Compound	Space group	Case	Method	Remark	Result	measured
GaO	Pnnm	-	r²SCAN	-	density ρ 4.81 g/cm^3; decomposition energy (negative if stable) 36 meV per atom; cohesive energy per atom 4.57 eV atom⁻¹	-
PtGe2Te2I2Cl2 (0001) surface	P-3m1	-	r2SCAN+D4	-	surface energy σ 0.09 J m-2	-
NaHfO5As (100) surface	Pna21	-	r²SCAN	may be polar	surface energy σ 1.01 J m-2	-
SnS	Cc	spin polarisation off	r2SCAN+rVV10	-	E_f -0.49 eV atom⁻¹	SnS (Pnma): formation enthalpy = -100 kJ/mol, or -0.5182 eV/atom (298 K)